- In12TeSe10S, sheet: PW91 electron affinity 4.24 eV
- NbVO5 in Cm, no. 8, (010) surface plane, 9.2 Å thin film: DFT (r2SCAN) electron affinity 4.93 eV
- SnSi2CGe2 in P3m1, (11-20) surface, 7.5 Å film: DFT-PBE electron affinity 4.56 eV
- Cd2SeS in Pmn21, (100) surface, 4.3 Å film: revTPSS electron affinity 3.69 eV